First-principles data

1. clean TiN(100), reaction Mo(cht)(CO)3 → C10H7MoO3* + H* (by C-H scission, on the surface's metal atoms; Mo(cht)(CO)3 = tricarbonyl(cycloheptatriene)molybdenum) at a full inhibitor layer of butylphosphonic acid (bound by BuPO3H2 → PC4H10O3* + ½ H2; 5.6 per nm²), less one molecule per cell,, 1.78 nm² cell, gas at 10 Pa: transition-state theory on optB88-vdW//r2SCAN+rVV10 (remark: not checked against measurements; from a constrained structure, not a true saddle; its electronic state is in doubt; the final products' energy is unknown; with estimated vibrations) log10 of the net rate per site in s⁻¹, ignoring competing reactions (150 °C) -47.2, log10 of the net rate per site in s⁻¹, ignoring competing reactions (250 °C) -38.8, log10 of the net rate per site in s⁻¹, ignoring competing reactions (350 °C) -33.1
2. methylated a-SiO2 representing SiOCH, with surface densities of 2.8 nm⁻² for Si-CH3 and 1.4 nm⁻² for OH, reaction RuCpEt(CO)2 → Ru(C5H5)Et(CO)* + CO (RuCpEt(CO)2 = dicarbonyl(cyclopentadienyl)(ethyl)ruthenium) at a full inhibitor layer of bis(dimethylamino)dimethylsilane (bound by SiMe2(NMe2)2 + H* → SiC4H12N* + C2H7N; 0.7 per nm²), 1.45 nm² cell, gas at 10 Pa: transition-state theory on ωB97M-V//r2SCAN+rVV10 (remark: not checked against measurements; from a constrained structure, not a true saddle; one patch of a glass that a learned potential made; the slab may have a lower form; with estimated vibrations) log10 of the net rate per site in s⁻¹, ignoring competing reactions (150 °C) -24.0, log10 of the net rate per site in s⁻¹, ignoring competing reactions (250 °C) -19.7, log10 of the net rate per site in s⁻¹, ignoring competing reactions (350 °C) -16.8
3. clean ruthenium (0001) surface, reaction Ru(cymene)(chd) → Ru(cymene)* + chd* (Ru(cymene)(chd) = (1,3-cyclohexadiene)(p-cymene)ruthenium) at a full inhibitor layer of acetic acid (bound by AcOH → C2H3O2* + ½ H2; 7.6 per nm²), less one molecule per cell,, 1.57 nm² cell, gas at 10 Pa: transition-state theory on optB88-vdW//r2SCAN+rVV10 (remark: not checked against measurements; a surface atom is drawn up, over an unknown barrier; from a constrained structure, not a true saddle; its electronic state is in doubt; the final products' energy is unknown; with estimated vibrations) log10 of the net rate per site in s⁻¹, ignoring competing reactions (150 °C) -76.6, log10 of the net rate per site in s⁻¹, ignoring competing reactions (250 °C) -62.5, log10 of the net rate per site in s⁻¹, ignoring competing reactions (350 °C) -52.9
4. clean molybdenum (110) surface, reaction Mo(NtBu)2(NMe2)2 → Mo(NtBu)2(NMe2)* + NMe2* (Mo(NtBu)2(NMe2)2 = bis(tert-butylimido)bis(dimethylamido)molybdenum) at a full inhibitor layer of butylphosphonic acid (bound by BuPO3H2 → PC4H10O3* + ½ H2; 5.9 per nm²), less one molecule per cell,, 1.54 nm² cell, gas at 10 Pa: transition-state theory on optB88-vdW//r2SCAN+rVV10 (remark: not checked against measurements; a surface atom is drawn up, over an unknown barrier; from a constrained structure, not a true saddle; its electronic state is in doubt; the final products' energy is unknown; the inhibitors move aside, over an unknown barrier; the reference layer relaxed to a lower form; the top may be a constrained point on the way into the layer; with estimated vibrations) log10 of the net rate per site in s⁻¹, ignoring competing reactions (150 °C) -95.5, log10 of the net rate per site in s⁻¹, ignoring competing reactions (250 °C) -78.5, log10 of the net rate per site in s⁻¹, ignoring competing reactions (350 °C) -66.9
5. amorphous Si3N4 with 4.3 NH2 and 4.3 NH per 100 Å² of surface, reaction [C2H2N3]* + Hf(NMe2)4 → NMe2* + [C2H2N3]Hf(NMe2)3 (Hf(NMe2)4 = tetrakis(dimethylamido)hafnium) at a full inhibitor layer of 1,2,4-triazole (bound by triazole + NH2* → C2H2N3* + NH3; 3.4 per nm²), less one molecule per cell,, 1.16 nm² cell, gas at 10 Pa: transition-state theory on HSE06-D3(BJ)//r2SCAN+rVV10 (remark: not checked against measurements; its edge-sharing tetrahedra may be unusually reactive; one patch of a glass that a learned potential made; the slab has a lower form; with estimated vibrations) log10 of the net rate per site in s⁻¹, ignoring competing reactions (150 °C) -15.5, log10 of the net rate per site in s⁻¹, ignoring competing reactions (250 °C) -13.6, log10 of the net rate per site in s⁻¹, ignoring competing reactions (350 °C) -12.3
6. a-HfO2 with a surface OH coverage of 6.7 per nm², reaction C4H12NSi* + H2O → C4H13NOSi + H* at a full inhibitor layer of bis(dimethylamino)dimethylsilane (bound by SiMe2(NMe2)2 + H* → SiC4H12N* + C2H7N; 1.7 per nm²), 1.19 nm² cell, gas at 10 Pa: transition-state theory on HSE06-D3(BJ)//r2SCAN+rVV10 (remark: r2SCAN+rVV10 missed its lab check on layers' densities and losses; one patch of a glass that a learned potential made; the saddle covers only part of the step; with estimated vibrations) log10 of the net rate per site in s⁻¹, ignoring competing reactions (150 °C) -11.6, log10 of the net rate per site in s⁻¹, ignoring competing reactions (250 °C) -9.3, log10 of the net rate per site in s⁻¹, ignoring competing reactions (350 °C) -7.7, log10 of the net rate per site in s⁻¹, ignoring competing reactions (450 °C) -6.5
7. clean tungsten (110) surface, reaction Hf(OtBu)4 → C16H35HfO4* + H* (by C-H scission; Hf(OtBu)4 = tetrakis(tert-butoxo)hafnium), 1.48 nm² cell, gas at 10 Pa: transition-state theory on optB88-vdW//r2SCAN+rVV10 (remark: r2SCAN+rVV10 missed its lab check on sticking probabilities) log10 of the net rate per site in s⁻¹, ignoring competing reactions (150 °C) 4.1, log10 of the net rate per site in s⁻¹, ignoring competing reactions (250 °C) 4.0, log10 of the net rate per site in s⁻¹, ignoring competing reactions (350 °C) 4.0, log10 of the net rate per site in s⁻¹, ignoring competing reactions (450 °C) 4.0
8. amorphous TiO2 with 4.1 OH per nm², reaction O-H* + Ru(EtCp)2 → O-Ru(EtCp)* + EtCpH (Ru(EtCp)2 = bis(ethylcyclopentadienyl)ruthenium), 1.46 nm² cell, gas at 10 Pa: transition-state theory on rev-vdW-DF2//r2SCAN+rVV10 (remark: this method missed its lab check on sticking probabilities; one patch of a glass that a learned potential made) log10 of the net rate per site in s⁻¹, ignoring competing reactions (150 °C) -10.0, log10 of the net rate per site in s⁻¹, ignoring competing reactions (250 °C) -7.5, log10 of the net rate per site in s⁻¹, ignoring competing reactions (350 °C) -6.1, log10 of the net rate per site in s⁻¹, ignoring competing reactions (450 °C) -5.3
9. clean copper (111) surface, reaction HfCp2Cl2 → Hf(C5H5)2Cl* + Cl* (HfCp2Cl2 = dichlorobis(cyclopentadienyl)hafnium) at a full inhibitor layer of acetylacetone (enol) (bound by Hacac → C5H7O2* + ½ H2; 2.7 per nm²), less one molecule per cell,, 1.48 nm² cell, gas at 10 Pa: transition-state theory on rev-vdW-DF2//r2SCAN+rVV10 (remark: not checked against measurements; a lower path may exist; the inhibitors move aside, over an unknown barrier; the product can fall back, so it assumes a further step that takes 1 s; with estimated vibrations) log10 of the net rate per site in s⁻¹, ignoring competing reactions (150 °C) -12.7, log10 of the net rate per site in s⁻¹, ignoring competing reactions (250 °C) -12.9, log10 of the net rate per site in s⁻¹, ignoring competing reactions (350 °C) -12.9
10. a-Al2O3 with a surface OH coverage of 7.2 per nm², reaction O-H* + Mo(NtBu)2(NMe2)2 → O-Mo(NtBu)2(NMe2)* + HNMe2 (Mo(NtBu)2(NMe2)2 = bis(tert-butylimido)bis(dimethylamido)molybdenum) at a full inhibitor layer of butylphosphonic acid (bound by BuPO3H2 + OH* → PC4H10O3* + H2O; 5.4 per nm²), 1.11 nm² cell, gas at 10 Pa: transition-state theory on optB88-vdW//r2SCAN+rVV10 (remark: not checked against measurements; crowded by its periodic images; from a constrained structure, not a true saddle; one patch of a glass that a learned potential made; the final products' energy is unknown; the reference layer relaxed to a lower form; the slab has a lower form; with estimated vibrations) log10 of the net rate per site in s⁻¹, ignoring competing reactions (150 °C) -218.6, log10 of the net rate per site in s⁻¹, ignoring competing reactions (250 °C) -177.9, log10 of the net rate per site in s⁻¹, ignoring competing reactions (350 °C) -150.3
11. a-Ta2O5 with a surface OH coverage of 4.7 per nm², reaction O-[C5H13O2Si]* + Ru(EtCp)2 → O-Ru(EtCp)* + [C5H13O2Si]EtCp (Ru(EtCp)2 = bis(ethylcyclopentadienyl)ruthenium) at a full inhibitor layer of trimethoxy(propyl)silane (bound by Si(nPr)(OMe)3 + H* → SiC5H13O2* + CH4O; 1.6 per nm²), 1.27 nm² cell, gas at 10 Pa: transition-state theory on HSE06-D3(BJ)//r2SCAN+rVV10 (remark: not checked against measurements; a higher saddle may lie on the way; from a constrained structure, not a true saddle; one patch of a glass that a learned potential made; the products lie above the transition state; the slab has a lower form; with estimated vibrations) log10 of the net rate per site in s⁻¹, ignoring competing reactions (150 °C) -47.4, log10 of the net rate per site in s⁻¹, ignoring competing reactions (250 °C) -37.9, log10 of the net rate per site in s⁻¹, ignoring competing reactions (350 °C) -31.9
12. amorphous MoO3 with 4.1 OH/nm² (model of the native oxide on Mo), reaction O-H* + MoCl5 → O-MoCl4* + HCl at a full inhibitor layer of ethanol (bound by EtOH + OH* → C2H5O* + H2O; 3.4 per nm²), less one molecule per cell,, 1.46 nm² cell, gas at 10 Pa: transition-state theory on optB88-vdW//r2SCAN+rVV10 (remark: not checked against measurements; a structure isn't fully relaxed; from a constrained structure, not a true saddle; its electronic state is in doubt; one patch of a glass that a learned potential made; the separated products may be too high; the top may be a constrained point on the way into the layer; with estimated vibrations) log10 of the net rate per site in s⁻¹, ignoring competing reactions (250 °C) 4.1, log10 of the net rate per site in s⁻¹, ignoring competing reactions (400 °C) 4.1, log10 of the net rate per site in s⁻¹, ignoring competing reactions (550 °C) 4.0